First-principles data

- amorphous SiO2 with 4.1 OH per nm², reaction O-H* + HfCpCl3 → O-HfCl3* + CpH (HfCpCl3 = trichloro(cyclopentadienyl)hafnium) at a full inhibitor layer of (dimethylamino)trimethylsilane (bound by SiMe3(NMe2) + H* → SiC3H9* + C2H7N; 2.8 per nm²), 1.45 nm² cell, gas at 10 Pa: transition-state theory on r²SCAN+rVV10 (remark: not checked against measurements; a higher saddle may lie on the way; one patch of a glass that a learned potential made; the slab has a lower form; with estimated vibrations) log10 of the prefactor of the reaction from the adsorbed state in s⁻¹ at 250 °C 11.4, log10 k_fwd (k_fwd in s⁻¹, adsorbed reactant) at 250 °C -15.2
- transformation of Hf(OH)3(OHf(OH)3) into HfF(OH)3 and Hf(OH)4 by reaction with HF under aqueous conditions, purely implicit solvation in pure water, undissociated molecules at 1 M: ωB97M-V/C-PCM//B3LYP-D4 (remark: checked against only a few measurements) ΔrG(25 °C) -46.7 kJ/mol
- tetragonal Hf0.5Zr0.5O2 in P42/nmc with La at 6.25% and Y at 6.25% of the cation sites and O vacancies at 3.12% of the O sites for charge neutrality, zero stress, one Hf14Zr14La2Y2O62 special quasirandom structure (SQS): PBEsol (remark: the same calculation in r2SCAN+rVV10 missed its lab check) relative energy (polar Pca2_1 phase = 0) -12.7 meV per formula unit
- the first transition state in the aqueous cleavage of the Ta-N bond of TaO(OH)2-NHTaO(OH)2 (a cluster model of the oxidised surface of a nitride of Ta) by HF, 3 further explicit waters, etchant at 1 mol/L, a path on which the metal first binds the new group; at this point: Ta-F forms and H transfer: B3LYP-D4/C-PCM d(Ta–N) for the bond to the leaving group 2.026 angstrom, absolute value of the imaginary frequency 141 cm-1, forming Ta–F bond distance 2.762 angstrom, attack angle relative to the bond to the leaving group 77 degrees
- aqueous conversion of [Ag(C2H7NO)(H2O)]⁺ (distorted T-shaped, singlet, ligand bound by 1 alcohol OH and 1 amine N, protonated at coordinated alcohol O) to [Ag(C2H7NO)(H2O)2]⁺ (T-shaped, singlet, ligand bound by 1 amine N, protonated at alcohol O), balanced by liquid water; ligand, in any protonation state: ethanolamine: r²SCAN-D4/SMD//B3LYP-D4 with no outer waters (remark: not checked against measurements) Gibbs energy change under standard-state conditions at 25 °C 6.0 kJ/mol
- gaseous AlHI⁺, singlet, cation of: hydridoiodoaluminium: ωB97X-D3(BJ) net atomic charge of aluminum in the Hirshfeld scheme 0.86 e, net atomic charge of hydrogen in the Hirshfeld scheme -0.04 e, net atomic charge of iodine in the Hirshfeld scheme 0.18 e
- unsupported (011) nanosheet comprising 8 cationic layers of orthorhombic Pca21-ZrO2, polar axis ∥ c, surface O-to-F exchange (2 F per O) at a coverage of 2 exchanged O per 38 Å² on each face: LDA on r²SCAN+rVV10 geometries (remark: not checked against measurements) E_rel of the parent crystal (reference: bulk monoclinic P21/c) 40.1 meV per cation
- CNH* dissociation into NH* and C* on the Al-terminated RuAl(100) surface: harmonic transition-state theory on optB88-vdW//rev-vdW-DF2 (remark: the same calculation in rev-vdW-DF2 missed its lab check on barriers) log10(kf/s⁻¹) at 200 °C 1.5, log10(kf/s⁻¹) at 300 °C 3.5, log10(kf/s⁻¹) at 400 °C 5.0, log10 kb (s⁻¹ per site, unit coverages) at 300 °C 4.7
- SiH3 adsorbed on Si-terminated C49-TiSi2(021) (axes a < c < b): rev-vdW-DF2 shortest adsorbate-surface Si-Si bond length 2.31 angstrom, minimum bond length from adsorbed-species silicon to surface titanium 2.89 angstrom, minimum bond length from adsorbed-species hydrogen to surface titanium 1.98 angstrom, longest Si-H bond length in the adsorbate 1.56 angstrom
- amorphous InGaZnO_x (In/Ga/Zn molar ratio 4/2/3), O atom (bonded to 2 In and 2 Zn at 1.93 to 2.24 Å), quenched sample no. 1, free of defects: r²SCAN (remark: such values missed their lab check; a learned potential made the glass) electric quadrupole coupling constant C_Q of the O-17 nucleus -2.02 MHz, electric-field-gradient (EFG) asymmetry η 0.59
- bare (0001) surface of α-Al2O3, O atom (in C2H3O2; bonded to C, and to Al of the surface) of reacted acetic acid (split into C2H3O2 (on Al) and H (on O)), areal coverage of 0.73 per square nanometer: PBEsol ΔSCF on r²SCAN+rVV10 geometries (remark: not checked against measurements; other products may be lower) O 1s CLS vs. C-bonded O in gas-phase AcOH -0.63 eV
- AlN(10-10) with Al-NH2 and N-H surface groups, one on each top Al and N atom, reaction N-AlCl2* + H → N-AlCl* + HCl (ligand's removal by a hydrogen atom; following N-H* + AlCl3 → N-AlCl2* + HCl; the grafted Al is bonded to one N and two NH2 of the surface), 0.93 nm² slab cell: transition-state theory on rev-vdW-DF2//r²SCAN+rVV10 (remark: not checked against measurements; the products lie above the transition state) log rate (base 10, s⁻¹ per free site) with the gas at 1 Torr as the initial state, at 100 °C -2.1, log rate (base 10, s⁻¹ per free site) with the gas at 1 Torr as the initial state, at 200 °C -0.5, log rate (base 10, s⁻¹ per free site) with the gas at 1 Torr as the initial state, at 300 °C 0.5, log rate (base 10, s⁻¹ per free site) with the gas at 1 Torr as the initial state, at 400 °C 1.2
- the gas-phase dissociative electron attachment e⁻ + CH2tBu → tBu⁻ + CH2, parent molecule: neopentyl radical: B2GP-PLYP-D3(BJ)//ωB97X-D3(BJ) (remark: not checked against measurements) thermodynamic threshold energy at 0 K 4.11 eV
- RhCl2(a) → RhCl(a) + Cl(a) on the Rh(211) surface with a preadsorbed chlorine density of 3.7 atoms/nm², simulation cell of 1.07 nm² in the surface plane: r²SCAN+rVV10//rev-vdW-DF2 (remark: the same calculation in rev-vdW-DF2 missed its lab check on clean surfaces' barriers; the slab's lower magnetic state isn't used) activation energy from the adsorbed reactant 0.27 eV, Ea,rev (from separately adsorbed products) 0.29 eV, coverage-induced shift of the transition-state energy from its clean-surface value, both relative to the gas phase 0.71 eV
- Mo_6 cluster adsorbed on bare tetragonal W2N(001) adopting the β-Mo2N structure: PBEsol (remark: the surface is metastable, as it has a lower form; the same calculation in r2SCAN+rVV10 missed its lab check; reactions weren't searched for, so a lower one may exist) energy of the configuration with broken surface bonds relative to the lowest-energy intact one -1.55 eV
- Ir(111) with 3.9×10¹⁴ cm⁻² Cl adsorbed on the terrace, etch step *IrCl3 + *Cl → IrCl4(g) (the Ir is an adatom, and takes Cl from the terrace), lateral cell area of 1.02 nm²: r²SCAN+rVV10 (remark: not checked against measurements) reaction energy excluding product desorption 0.32 eV, ΔE_reaction (product adsorbed, most stable form found) -0.22 eV
- Pd5 cluster adsorbed on monolayer WSe2, unreacted with the surface: rev-vdW-DF2 (remark: the same calculation in r2SCAN+rVV10 missed its lab check) energy of the heaped or upright form less the flat-lying form -0.41 eV
- loss of one Cl atom from adsorbed Mo(CH3)Cl to the Mo(110) surface, leaving Mo(CH3)* and Cl*: r²SCAN+rVV10//rev-vdW-DF2 (remark: this method puts whole depositions too far uphill) energy of reaction with all species adsorbed separately 0.27 eV
- crystalline InGaZnO4 (R3m) at a substitutional Zr doping level of 3.1×10²¹/cm³ (In-site fraction 25%), periodically doped crystal, Ga and Zn segregated by layer, neutral dopants, cell held at the pristine r2SCAN size and shape, no spin-orbit interaction: HSE06 on r²SCAN geometries (remark: not checked against measurements) height of the Fermi level above the conduction band bottom for rigid-band doping of the pure crystal to the same free-electron density 2.006 eV, Fermi-level density of states N(EF) for the same number of electrons in rigid host bands 3.2e+21 per eV per cm³
- second intermediate in the aqueous cleavage of the Si-O bond of Si(OSiH3)2(NH2)-OSiH3 (a cluster model of silicon oxynitride) by H3PO4, 3 further explicit waters, etchant at 1 mol/L, associative path; at this point: adduct: B3LYP-D4/C-PCM d(Si–O) for the bond to the leaving group 1.721 angstrom
- amorphous In-Ga-Zn oxide (In:Ga:Zn = 5:1:6), In atom (bonded to 5 O at 2.05 to 2.28 Å), defect-free, quenched sample 3: LAK on r²SCAN geometries (remark: such values missed their lab check, which had only other elements; a learned potential made the glass) C_Q(¹¹⁵In) 127 MHz
- Σ33 (714)[11-2] symmetric tilt grain boundary in diamond-cubic Si: r²SCAN (remark: may depend on the cell's size) minimum Si-Si distance 2.28 angstrom
- an isolated pair of neutral H and Cr atoms, lowest electronic state found: scalar-relativistic r²SCAN HOMO eigenvalue at an interatomic distance of 0.05 Å -4.40 eV, HOMO eigenvalue at an interatomic distance of 0.07 Å -4.11 eV, HOMO eigenvalue at an interatomic distance of 0.1 Å -3.62 eV, HOMO eigenvalue at an interatomic distance of 0.125 Å -3.33 eV, HOMO eigenvalue at an interatomic distance of 0.15 Å -3.86 eV, HOMO eigenvalue at an interatomic distance of 0.2 Å -3.48 eV
- wurtzite ZnO alloyed with Be at 8.33% of the cation sites, (0001) film, equibiaxial strain -2%, one SQS realization, cell contents Zn44Be4O48: PBEsol (remark: not checked against measurements) ε⊥(0) relative to c at fixed strain 9.31, clamped static relative permittivity along the c axis 10.10
- a free-standing (001) film of 6 cation layers cut from polar orthorhombic (Pca21) Hf0.5Zr0.5O2, polar axis c, Hf and Zr in alternate planes, at -3% biaxial strain, bare, faces named by its polarization as cut: r²SCAN+rVV10 (remark: not checked against measurements; the film left that phase as it relaxed, and what it became depends on the search) cation interlayer distance d_1,2, counted from the positive polar face 2.664 angstrom, cation interlayer distance d_2,3, counted from the positive polar face 2.635 angstrom, cation interlayer distance d_3,4, counted from the positive polar face 2.626 angstrom, cation interlayer distance d_4,5, counted from the positive polar face 2.635 angstrom, cation interlayer distance d_5,6, counted from the positive polar face 2.664 angstrom
- reaction AlCl3(OH2)(g) + e⁻ → AlCl3⁺(g) + H2O(g) + 2e⁻: B2GP-PLYP-D3(BJ)//ωB97X-D3(BJ) (remark: not checked against measurements) thermodynamic threshold energy at 0 K 12.49 eV
- 0.25 ML O(hcp)/Ru(0001)-(2×2), Cl atom (in Cl3Ti; bonded to Ti) of the adsorbed product of the step TiCl4 → TiCl3* + Cl*, areal coverage of 0.99 per square nanometer: r²SCAN on r²SCAN+rVV10 geometries (remark: the product may have lower forms) Bader charge on Cl in the ground state -0.56 e, Bader charge on core-ionised Cl, counting the hole's positive charge 0.04 e, Bader electrons gained by the adsorbate upon core-hole creation (overestimates the charge transfer) 0.75
- Pt (Fm-3m), interstitial He at the intrinsic stacking fault on (111): r²SCAN QTAIM charge of He at the energetically most favorable site in the fault -0.06 e, d_min(He–X) at the minimum-energy site in the fault, X = any neighbouring atom 1.825 angstrom, helium Bader net charge away from the fault (bulk-like site) -0.06 e, He nearest-neighbour distance far from the fault plane 1.824 angstrom, relaxation volume at a bulk-like site far from the fault plane 10.2 Å^3
- the aqueous cleavage of the Ga-O bond of [Ga(OH)3-OSi(OH)3]⁻ (a cluster model of a silicate of Ga) by H2O2 (keeping its O-O bond), 3 further explicit waters, etchant at 1 mol/L, a path on which the metal first binds the new group: LC-ωPBE-D3(BJ)/SMD//B3LYP-D4 (remark: this method missed its lab check; the change with temperature is unreliable; the metal has fewer neighbors than in many solids, so may react far more easily than its film; the metal may hold too few waters; ωB97M-V's barriers on metals are below measured ones; forms with a further bridge, which can be much lower, were left out) decadic logarithm of the Eyring–Polanyi rate per bond in s⁻¹ at 80 °C with etchant at 1 mol dm⁻³ 0.9
- heavily In-doped Si3Ge (P-4m2) with 2.08% substitution on the Ge sublattice (2.5×10²⁰ cm⁻³), ordered-alloy model without spin-orbit coupling, periodic arrangement of neutral dopant atoms, undoped bulk r2SCAN cell dimensions: TASK on r²SCAN geometries (remark: not checked against measurements) Fermi level depth below the valence band maximum (undoped host, rigid-band approximation, same hole concentration) 0.164 eV, rigid-band DOS at EF of the host at the same p-type carrier concentration 2.6e+21 per eV per cm³
- InGaZnO4 (amorphous, low density, 4.75 g/cm³), O atom (bonded to 2 Ga and 1 Zn; 3.24 Å from the defect) at interstitial H (charge +1; as a hydroxyl; nearest metals Ga at 2.4 Å, In at 2.6 Å, Zn at 2.8 Å, Ga at 3.2 Å and Zn at 3.3 Å): r²SCAN (remark: not checked against measurements; a learned potential made the glass; without the cell's charged background, about 0.2 eV higher per unit of positive charge; with the core hole its sign may differ) O 1s BE shift (initial state only) vs. mean O BE of the defect-free film -0.44 eV, O 1s binding energy shift without final-state effects, relative to the same atom in the absence of the defect 0.32 eV
- solid Rh(C8H12)(C7H7O) (C8H12 has SMILES CC1=C(C)C(C)=C1C, C7H7O has SMILES CC([O-])=C1C=CC=C1), molecular crystal, P-1 symmetry, primitive-cell Z = 2, hypothetical structure with the Co analogue as template: PBE0-D4//rev-vdW-DF2 (remark: the same calculation in rev-vdW-DF2 missed its lab check on differences between like compounds) sublimation energy at 0 K without ZPE 100.7 kJ/mol, approximate solid-to-gas enthalpy change at 298 K (static energy change − 2RT) 95.7 kJ/mol, D4 dispersion contribution to the static sublimation energy 101.6 kJ/mol